A neutral Hf interstitial in Hf3ZrO8 (P-42m) (24-atom cell, from the pure elements) was studied in r²SCAN (remark: doubtful: it includes the strain energy of another functional's geometry), where its defect formation energy equals 3.98 eV.

Within PBEsol, a neutral vacant tin site (site 1 of 2) in trigonal CsRbPb2Sn2O7 (#143) (26-atom cell) is found to have a mean outward shift of the defect site's first shell of neighbours of 0.308 Å and a largest shift of a host atom of 0.434 Å.

The (0 0 1) surface of orthorhombic AuGa (#62) (6.3 Å film) was studied in r²SCAN (remark: doubtful), where its density of states within about 0.2 eV of the Fermi level equals 0.381 states/eV per atom.

Within r²SCAN, the (10-10) surface of B4 MgS (10.5 Å film) is found to have a surface energy of 0.64 J/m².

A neutral vacant gallium site (site 1 of 3) in trigonal InGa3Se4 (#156) (32-atom cell) was studied in PBE+D3(BJ), where its mean outward shift of the defect site's first shell of neighbours equals -0.447 Å and its largest shift of a host atom equals 0.809 Å.

The (1 0 0) surface of orthorhombic Ti2SiGe (#31) (3.7 Å film) was studied in rSCAN, where its work function equals 4.45 eV.

cubic Cu (#225) was studied in LDA, where its density of states within about 0.2 eV of the Fermi level equals 0.296 states/eV per atom and its mean Fermi velocity equals 10.98 10⁵ m/s.

Within PBE, tetragonal YScInN3 (#107) is found to have a lowest optical phonon at the zone centre (negative if imaginary) of 96.15 cm⁻¹.

Within r²SCAN, a palladium substitutional on nickel (site 1 of 2) in tetragonal PtNi3Si8 (#123) (1 in 6) is found to have a density of states within about 0.4 eV of the Fermi level of 0.262 states/eV per atom.

hexagonal ThAl3 (#194) was studied in r²SCAN, where its energy of formation equals -0.44 eV per atom. Experimentally, it has a formation enthalpy of -26.7 kcal/mol (298 K).

rhombohedral InVO3 (#161) was studied in PBEsol, where its volume equals 11.1 Å³ per atom.

Within r²SCAN+D4, cubic AgSe3 (#229) is found to have a volume of 20.9 Å³ per atom.

orthorhombic Mg3ZnS2O2 (#65) was studied in PBEsol+D3, where its mean electron mass equals 0.35 electron masses.

A neutral Se-on-S antisite (site 2 of 3) in Zn2SSe (P3m1) (48-atom cell) was studied in r²SCAN+rVV10, where its computed widest gap near the Fermi level equals 2.071 eV and its computed gap between filled and empty levels equals 2.071 eV.

beta-InSe was studied in r²SCAN+D3(BJ), where its mean electron mass equals 0.11 electron masses. In the lab, InSe (phase not stated) shows an electron mass of 0.143 m_e.

A bismuth substitutional on chromium in cubic CrReO4 (#215) (1 in 8) was studied in PBEsol, where its lattice constant a equals 4.366 Å, its mean distance from the doped site to its 4 nearest neighbours equals 2.381 Å and its change in volume per atom equals 3.269 %.

Within LDA (VWN), the (100) surface of PtAu5 (C2/m) (21.2 Å film) (remark: doubtful: it includes the strain energy of another functional's geometry) is found to have a surface energy of 1.30 J/m².

Within LDA, an atomically thin sheet of hexagonal SnSSe (#186) (2 layers) (remark: doubtful) is found to have an electron affinity of 6.09 eV.

Within PET-OMAD-S (machine-learned potential), trigonal CaMgTe2 (#156) (remark: without LO-TO splitting) is found to have a top optical phonon of 238 cm⁻¹.

Within PBEsol, a neutral interstitial fluorine atom in rock-salt PbTe (#225) (32-atom cell, Te-rich) (remark: doubtful: it includes the strain energy of another functional's geometry) is found to have a defect formation energy of -2.15 eV.

monoclinic IrPtCo2Ni4Si8 (#8) was studied in GFN1-xTB (tight binding) (remark: doubtful: it relaxed to a cell whose proportions differ from the given one's by over 8%), where its bulk modulus equals 127 GPa.

Within PBEsol+D3, the (0 1 0) surface of orthorhombic LiInF4 (#60) (5.9 Å film) is found to have an ionization potential of 9.15 eV.

tetragonal HfTiO4 (#109) was studied in PBEsol, where its volume equals 11.3 Å³ per atom.

An arsenic substitutional on silicon (next to 1 Co, 3 Si and 3 V) in trigonal VCo2Si6 (#164) (1 in 24) was studied in LDA (remark: doubtful: it includes the strain energy of another functional's geometry), where its substitution energy equals 0.28 eV.

tetragonal ScTiN2 (#123) was studied in PBEsol, where its volume equals 10.2 Å³ per atom.

Within PBE, the (11-20) surface of Al2CS (R3m) (6.9 Å film) is found to have an electron affinity of 3.72 eV.

Within r²SCAN, an indium substitutional on germanium (site 8 of 13) in trigonal SnGe13Si2 (#156) (1 in 39) (remark: doubtful: it includes the strain energy of another functional's geometry) is found to have a substitution energy of 0.80 eV.

A silicon substitutional on antimony (site 2 of 2) in a sheet of GeSb2Te4 (12.5% Si) was studied in PBEsol, where its height between the outermost atoms equals 10.95 Å, its mean distance from the doped site to its 6 nearest neighbours equals 2.867 Å and its change in area per atom equals -1.673 %.

A gallium substitutional on nickel (site 3 of 3) in rhombohedral Ni3TeO6 (#146) (1 in 12) was studied in r²SCAN+rVV10 (remark: doubtful: the moment doesn't fit the electron count, so bands are partly filled on this k-mesh), where its net spin moment of the cell equals 5.519 μB and its largest spin moment on one atom equals 1.632 μB.

monoclinic Hf2Zr4CN5 (#12) was studied in r²SCAN, where its computed band gap equals 0.00 eV.

monoclinic Sc4AlInN6 (#8) was studied in LDA, where its volume equals 10.8 Å³ per atom.

Neutral tellurium on the bismuth site (next to 1 Se and 5 Te) in a sheet of Bi2Sb2SeTe5 (20-atom cell) was studied in PBEsol, where its height between the outermost atoms equals 7.405 Å, its mean outward shift of the defect site's first shell of neighbours equals 0.074 Å and its largest shift of a host atom equals 0.543 Å.